Calculated properties

BaPbAlTaO6 in F-43m by DFT (PBE) → hole conductivity effective mass (directional harmonic mean) 0.882 m₀
Si3C in P3m1 by DFT-LDA → density of states within about 0.4 eV of the Fermi energy 0.227 states/eV per atom
GeSi11 in Cm, neutral Si vacancy (site 9 of 11), 36-atom cell by PBE0 → total magnetic moment per cell 2 Bohr magnetons, largest on-site spin moment 0.184 Bohr magnetons
Cs3P2Cl9 in P-3m1, neutral P vacancy, 28-atom cell by DFT (PBEsol) → largest on-site spin moment 0.230 Bohr magnetons
GaAl4As3Sb2 in R3m by DFT (PBEsol) → average volume per atom 25 Å^3/atom
Nb2WCN2 in P3m1, Se on the C site (Se_{C}), 1 in 4 by DFT (PBE) → lattice parameter a 2.997 angstrom, c 8.777 angstrom, average bond length at the dopant site (6 nearest neighbors) 2.396 angstrom, ΔV_atom/V_atom 4.865 %
Y2GeI2 in R-3m, nanosheet, 3 layers by DFT-LDA → IP 4.7 eV
GaP, slab model of the (10-10) surface, about 10 Å thick by PBE0@PBE → calculated Eg 2.8 eV
InGa2P3(0 1 0) surface in Imm2, 17.7 Å film by DFT (PBE) → calculated lowest direct band-gap energy E_dir 1.604 eV
HfTiO4(1 1 0) surface in I41md, 7.1 Å film by PBEsol+U → IP 7.6 eV
Cu12Sn2SiGe in Fmm2 by DFT (PBE) → average volume per atom 14 Å^3/atom
CoAuGeSi(1 0 0) surface in Pmn21, 5.4 Å film by RPBE → density of states within about 0.2 eV of the Fermi energy 0.639 states/eV per atom
SrHBr(1 0 0) surface in P4/nmm, 8.4 Å film by DFT (r2SCAN) → surface formation energy 0.5 J m-2
TiN in I4/mmm, neutral vacant N site (Vac_{N}), under -4.5% of biaxial strain in the (001) plane, 32-atom cell by DFT-LDA → density of states within about 0.4 eV of the Fermi energy 0.369 states/eV per atom
Y2ScInN4 in Pmmm, Si substituting for N (next to 2 In, 2 Sc and 2 Y), 1 in 16 by DFT (PBE) → lattice parameter a 3.426 angstrom, lattice parameter b 4.855 angstrom, c 6.910 angstrom, average bond length at the dopant site (6 nearest neighbors) 2.633 angstrom, ΔV_atom/V_atom 5.664 %
ZrMoN2 in P-6, neutral Zr vacancy (3-fold site), 36-atom cell, from the pure elements by DFT (PBE) → defect formation enthalpy ΔHf 4.2 eV